- cubic TiNbMo₂ [Fm-3m]: DFT-PBEsol atomic volume 15.8 Å³/atom
- monoclinic LiMnF₄ [P2₁/c]: DFT-PBEsol atomic volume 11.0 Å³/atom
- triclinic In₂SbAsS₆Se₂ [P1]: DFT-PBEsol atomic volume 26.7 Å³/atom
- rhombohedral NaScSn₂O₆ [R3]: DFT (r2SCAN) atomic volume 12.1 Å³/atom
- Sc2MnRh3 [P-3m1]: PET-OMat-S (machine-learned potential) atomic volume 15.9 Å³/atom
- trigonal CaTiSeO₆ [P312]: DFT (r2SCAN) atomic volume 12.1 Å³/atom
- RbNa2Au3Bi2 [R-3m]: SevenNet-l3i5+D3(BJ) (machine-learned potential) atomic volume 26.9 Å³/atom
- rhombohedral Ca₄S₃ [R-3m]: DFT (LDA) atomic volume 24.1 Å³/atom
- rhombohedral Au₂CuZn₄ [R-3m]: PET-OMat-S (machine-learned potential) atomic volume 16.4 Å³/atom
- BaCuAs [P213]: PET-OMAD-S+D3(BJ) (machine-learned potential) atomic volume 23.2 Å³/atom
- tetragonal Hf₂IrRhAs₂ [P-4m2]: DFT-PBEsol atomic volume 18.3 Å³/atom
- monoclinic Cd₂Hf₂Pt₃ [Cm]: DFT (r2SCAN) atomic volume 19.1 Å³/atom